Computed values

Compound	Space group	Theory	Remark	Result
O13 P2 V4	P1	r2SCAN+U	-	shear modulus G 74 GPa; Young's modulus E 182 GPa
Cl3 Os1 Tb3	P2₁/m	DFT (r2SCAN)	only rough, in a semimetal	second-highest principal plasma energy divided by the highest 0.49